1. h-boron nitride, point defect H_i, at the measured lattice, charge -1: DFT-r2SCAN (remark: such values missed their lab check, which had only other elements) B 1s initial-state CLS (binding-energy scale, perfect-crystal reference) of one atom at a distance of 1.2 Å from the defect centre -2.62 eV, B 1s binding-energy shift from the defect-free crystal in the initial-state approximation (average of 3 atoms 2.5 Å from the defect center) -0.60 eV, B 1s binding-energy shift from the defect-free crystal in the initial-state approximation (average of 6 atoms 3.0 Å from the defect center) -1.28 eV